Calculated properties

formula & system & theory & remark & result \\
\hline
Si(110), with one H on each top Si atom & etch step (*Si)Si(OH)3 + H2O2(g) → *Si(OH) + Si(OH)4(g) (H2O2 breaking the last Si-Si back bond; once the site has reacted with 2 H2O), 1.25 nm² cell & rev-vdW-DF2//r2SCAN+rVV10 & r2SCAN+rVV10 missed its lab check on barriers; a lower path may exist; may include the relief of strain in an etched pit & reverse barrier (from the adsorbed products) 7.40 eV \\
Si dangling bond back-bonded to three O atoms near the interface of SiO$_2$ on Si$_{0.75}$Ge$_{0.25}$(110) strained to Si & 4.3 Å into the amorphous SiO2 from interface 2, total charge 0, reaction: Si-H → bare Si + H on a nearby anion & HSE06 & one path at one site in one model; the products have a lower arrangement; this method missed its lab check & reverse barrier 0.78 eV; reaction energy (final less initial state) 2.99 eV \\
chlorinated α-Al2O3(0001), with 5.1 terminal Cl and 5.1 bridging OH per nm² & reaction O-H* + Ti(OiPr)4 → O-Ti(OiPr)3* + iPrOH (first ligand exchange), 1.37 nm² cell & HSE06-D3(BJ)//r2SCAN+rVV10 & r2SCAN+rVV10 missed its lab check on barriers; a higher saddle may lie on the way; a lower path may exist; the saddle covers only a later part of the step; the saddle covers only part of the step & reverse barrier (from the adsorbed products) 2.38 eV \\
a-Si$_3$N$_4$ with 4.3 NH$_2$/nm² and 4.3 NH/nm² & etch step (*N)2SiF2 + HCl(g) → (*N)SiClF2 + *NH (HCl breaking the Si-N back bond; once the site has reacted with 1 HF), Si site with initial bond lengths Si-F 1.59, 1.60 Å and Si-N 1.71, 1.73 Å, breaking the 1.71 Å bond, 1.16 nm² cell & r2SCAN+rVV10 & this method missed its lab check on barriers; a higher saddle may lie on the way; its edge-sharing tetrahedra may be unusually reactive; one patch of a glass that a learned potential made; one site of one small amorphous model; the saddle covers only a later part of the step; the saddle covers only part of the step; the saddle may be that of another motion; the surface is metastable, as it has a lower form & reverse barrier 0.90 eV \\
otherwise clean Si0.5Ge0.5(001)-2×1, strained to the lattice of Si (−2.0%) & reaction GaCl2* → GaCl* + Cl* (decomposition of an adsorbed fragment; the group's Cl moves to a surface Ge atom that is two bonds from its site, and its Ga atom bonds to a surface Si atom that is two bonds from its site) at the two atoms of one dimer (Si-GaCl2 and Si-Cl), 2.36 nm² cell & HSE06-D3(BJ)//r2SCAN+rVV10 & r2SCAN+rVV10 missed its lab check on barriers; may be too high, as neighbouring dimers tilt alike at a saddle; one random arrangement of the alloy; other bonds change too; the saddle may be that of another motion; the surface rearranged as it relaxed & reverse barrier 0.50 eV \\
OH-terminated amorphous SiO$_2$ (4.1 OH/nm²) & reaction O-H* + SiMe3(NEt2) → O-SiMe3* + HNEt2 (first ligand exchange), 1.45 nm² supercell & RPBE//r2SCAN+rVV10 & r2SCAN+rVV10 missed its lab check on barriers; a higher saddle may lie on the way; one patch of a glass that a learned potential made; the reference surface relaxed to a lower form; the saddle covers only a later part of the step; the saddle covers only part of the step & reverse barrier (from the adsorbed products) 1.07 eV \\
Cl-terminated Ge(100)-(2×1), one Cl per dimer atom & etch step Br(g) → Br (on the site's own Ge), with none of the surface's bonds parted (the first reaction of Br• near the Ge-Ge dimer bond of (*Ge)2(*GeCl)GeCl), 1.28 nm² supercell & rev-vdW-DF2//r2SCAN+rVV10 & r2SCAN+rVV10 missed its lab check on barriers; a barrierless path may exist; another bond may react more easily; its electronic state is in doubt; semilocal DFT tends to lower or remove radicals' barriers; the etchant has already bound at the start; the saddle covers only part of the step; the saddle may be that of another motion & reverse barrier 0.06 eV \\
In dangling bond (back-bonded to two As and one O) near the HfO$_2$/In-terminated InAs(001) interface & 0.3 Å into the InAs from interface 1, the upper cation-terminated (001) face of InAs against HfO2, total charge 0, reaction: In• + NH3 → In-NH2 + H & HISS & one path at one site in one model; the released atom ends up bonded, not free; not checked against measurements & reverse barrier 0.98 eV \\
bare Mo(110) surface & reaction Hf(NMe2)4 → Hf(NMe2)3* + NMe2* (dissociative adsorption), 1.12 nm² supercell & r2SCAN+rVV10 & this method missed its lab check on barriers; a higher saddle may lie on the way; the saddle covers only a later part of the step; the saddle covers only part of the step & reverse barrier 0.64 eV \\
bare a-HfO$_2$ & reaction Hf(NMe2)4 → Hf(NMe2)3* + NMe2* (dissociative adsorption), cell area 1.19 nm² & r2SCAN+rVV10 & this method missed its lab check on barriers; a higher saddle may lie on the way; one patch of a glass that a learned potential made; the saddle covers only a later part of the step; the saddle covers only part of the step; the saddle may be that of another motion & reverse barrier 0.11 eV \\
Ge dangling-bond centre with two Ge and one Si neighbours near the interface of SiO$_2$ and relaxed Si$_{0.25}$Ge$_{0.75}$(001) & 0.5 Å into the Si0.25Ge0.75 from interface 2, total charge 0, reaction: Ge• + HCl → Ge-Cl + H & r2SCAN & one path at one site in one model; the released atom ends up bonded, not free; more than one step, with one saddle converged; not checked against measurements & reverse barrier 0.99 eV \\
GaAs(110) terminated by one OH per top Ga and one H per top As & etch step *Ga + *OH + HCl(g) + H2O(g) → *Ga-Cl + H2O(g) + H2O(g) (HCl turning OH into H2O, with H2O as the proton's relay), 1.35 nm² supercell & r2SCAN+rVV10 & not checked against measurements; a higher saddle may lie on the way; a lower path may exist; the saddle covers only a later part of the step; the saddle covers only part of the step; the saddle may be that of another motion; the surface is metastable, as it has a lower form & reverse barrier (from the adsorbed products) 0.55 eV \\
amorphous Si2N2O with 1.7 NH2, 3.4 OH and 3.4 NH per nm² & etch step (*N)(*O)2Si(NH2) + HCl(g) → (*N)(*O)2SiCl + NH3(g) (HCl replacing NH2), at the Si that starts bonded to O at 1.63, O at 1.64, N at 1.71 and N at 1.72 Å, whose 1.71 Å bond breaks, 1.18 nm² cell & RPBE//r2SCAN+rVV10 & r2SCAN+rVV10 missed its lab check on barriers; a higher saddle may lie on the way; its edge-sharing tetrahedra may be unusually reactive; one patch of a glass that a learned potential made; one site of one small amorphous model; the saddle covers only a later part of the step; the saddle covers only part of the step; the surface is metastable, as it has a lower form & reverse barrier (from the adsorbed products) 1.01 eV \\
vacant O site near the interface of orthorhombic-phase HfO$_2$(100) on amorphous SiO$_2$ & 0.3 Å into the orthorhombic HfO2 from interface 1, total charge +2, reaction: H in the O vacancy + H on a nearby anion → the vacancy + H2 & r2SCAN & one path at one site in one model; an end point may not be fully relaxed; more than one step, with one saddle converged; the path dips below its end; not checked against measurements & reverse barrier 0.56 eV \\
bare Ta(110) surface & reaction NMe2* → MeN=CH2* + H* (ligand's decomposition on a metal; following HNMe2 → NMe2* + H), 1.23 nm² supercell & r2SCAN+rVV10 & other bonds change too; the saddle may be that of another motion; the starting surface has a lower form & reverse barrier 3.00 eV \\
bare TiO$_2$(110) (rutile) & reaction H2 → H* + H* (dissociative adsorption), 1.15 nm² supercell & rev-vdW-DF2//r2SCAN+rVV10 & r2SCAN+rVV10 missed its lab check on barriers; a product with both H on O may be much lower; sensitive to the slab's thickness & reverse barrier 0.24 eV \\